Simulation summary

We ran PBE+D3(BJ) on lead incorporated on the gallium sublattice (PbGa) in GaInTe2 in P-6m2 (12.5% Pb-doped) (remark: doubtful: the moment doesn't fit the electron count, so bands are partly filled on this k-mesh) and found that its net spin magnetization integrated over the cell is 0.605 μ_B and its largest local magnetic moment (spin contribution) is 0.062 μ_B.
We ran WC on AgAl12Au3 in Im-3m and found that its average DOS within approximately ±0.4 eV of the Fermi level is 0.409 states/eV per atom.